DFT results

Q: What does ωB97X-D3(BJ) give for the gas-phase oxidative addition RhCp + HF → RhHCpF?
A: The F···H distance for the cleaved bond in the product is 2.42 Å, the residual F···H Mayer bond order in the product after cleavage of that bond is 0.00, the length of the new rhodium–fluorine bond in the reaction product is 1.92 Å, the Mayer bond index for the Rh-F bond formed in the product is 0.64, the length of the new rhodium–hydrogen bond in the reaction product is 1.55 Å and the Mayer bond index for the Rh-H bond formed in the product is 0.92.